Calculated properties

Crystal & Case & Theory & O-Si distance at the transition state (a bond that the reaction forms) [Å] & H-F distance at the transition state (a bond that the reaction forms) [Å] & H-O distance at the transition state (a bond that the reaction breaks) [Å] & F-Si distance at the transition state (a bond that the reaction breaks) [Å] & Lower bound on the transition state's imaginary frequency [cm-1] \\
\hline
β-Si3N4(0001) facet functionalized with F at 6.0/nm² and NH at 6.0/nm² & ligand transfer F* + Hacac → acac* + HF, which hands acac to a top Si atom (originally bonded to 3 N and 1 F), 1.50 nm² cell & r2SCAN+rVV10 & 1.74 & 1.23 & 1.13 & 2.31 & 231 \\